barium metatantalate (BaTa2O6) (space group No. 162) / r²SCAN / computed energy gap 4.86 eV; vs measured: BaTa2O6 (orthorhombic): band gap = 4.1 eV
CuYbC (space group No. 12) / r2SCAN+rVV10 / E_form -0.22 eV/atom
WTc2Ge (space group Fm-3m), (110) surface / r2SCAN+rVV10 / vacuum work function 4.67 eV
Mg3Cu2S4 (space group No. 166) / HSE / computed energy gap 2.82 eV
SnMgI4 (space group No. 164) / G0W0@r2SCAN / computed G₀W₀ quasiparticle band gap 3.26 eV
PdS6Cl2 (space group No. 14) / an optimally tuned hybrid (PBE-based, with a spin-orbit correction) / computed direct–fundamental bandgap difference (optimally tuned hybrid functional) 0.06 eV
niobium trisulphide-V (space group No. 11) / GGA-PBE / magnetic moment per atom 0.00 μB per atom
KCl3 (space group Pa-3) / r2SCAN+rVV10 / EST (hole) 1.00 eV / depth of the in-gap state of the self-trapped hole 2.28 eV / hole polaron hopping barrier 0.10 eV
NV⁻ center in 3C-SiC with C at a side site under (+1, +2, −1)% strain / PBE spin-spin tensor / axial zero-field splitting (ZFS) constant D 1375 MHz / non-axial zero-field splitting parameter E 600 MHz
BaBr2·2H2O (space group No. 107) / DD-r2SCANH with spin-orbit coupling / difference between the lowest direct and fundamental band gaps (E_dir − Eg) in DD-r2SCANH 0.00 eV
CuGaS2 grown in a hydrogen ambient (10^−1.5 bar, 950 °C, anion share 1, Cu share 1) with Cd at a doping level of 10^18.5 cm⁻³ and given a post-growth anneal at 375 °C / VASP (PBEsol with hybrid band edges) (remark: hydrogen from H2 or its compound with the anion, whichever gives it the lower chemical potential) / decimal logarithm of the hole number density per cubic centimetre 18.31 / log10 of the number of compensating elementary charges per cm³ 19.55 / supersaturation Δμ -0.634 eV
SnY2 (space group No. 194) / r²SCAN / volume per atom 27.7 A^3/atom